First-principles data

- orthorhombic perovskite ScVO3: r2SCAN+U and HSE06 frequency of the strongest IR mode 416 cm-1, integrated molar absorption coefficient of the strongest IR band 839 km/mol, combined IR intensity of all vibrational modes 5471 km/mol, maximum polar-mode LO frequency ωLO 780 cm-1
- CaMg5Bi4 (P-3m1): r2SCAN+rVV10 and r2SCAN frequency of the strongest IR mode 202 cm-1, integrated molar absorption coefficient of the strongest IR band 1210 km/mol, combined IR intensity of all vibrational modes 3748 km/mol, maximum polar-mode LO frequency ωLO 245 cm-1
- MgCd3O4 (P-43m): r²SCAN frequency of the strongest IR mode 374 cm-1, integrated molar absorption coefficient of the strongest IR band 2623 km/mol, combined IR intensity of all vibrational modes 4227 km/mol, maximum polar-mode LO frequency ωLO 554 cm-1
- Pr(SO4)Cl (P21/c, #14): r²SCAN frequency of the strongest IR mode 1150 cm-1, integrated molar absorption coefficient of the strongest IR band 889 km/mol, combined IR intensity of all vibrational modes 4781 km/mol, maximum polar-mode LO frequency ωLO 1287 cm-1